Calculated properties

4H-carborundum (P6_3mc, #186), pair made of a substitutional Mg impurity at the Si site and a substitutional vanadium impurity at the Si site, 4H polytype, charge +1, spin 1, on the hexagonal site of Si and the quasi-cubic site of Si, about Cs symmetry, nucleus: V with 4 C at 1.82 to 1.97 Å, part of the defect, 3.82 Å from the atom with the most spin
functional: HSE06
remark: transition-metal guests' couplings missed their lab check
principal ⁵¹V hyperfine value (smallest in size): 1.07 MHz
principal ⁵¹V hyperfine value (middle in size): 2.28 MHz
principal ⁵¹V hyperfine value (largest in size): 3.84 MHz
core-polarization part of the isotropic ⁵¹V hyperfine coupling: 2.08 MHz

magnesium monoxide (Fm-3m, #225), substitutional vanadium impurity at the Mg site, charge +1, spin 1, about D4h symmetry, nucleus: V with 6 O at 2.02 to 2.08 Å, part of the defect and with the most spin
functional: HSE06
remark: transition-metal guests' couplings missed their lab check; the orbital term is left out, and may be large
principal ⁵¹V hyperfine value (smallest in size): -21.2 MHz
principal ⁵¹V hyperfine value (middle in size): -181 MHz
principal ⁵¹V hyperfine value (largest in size): -181 MHz
core-polarization part of the isotropic ⁵¹V hyperfine coupling: -236 MHz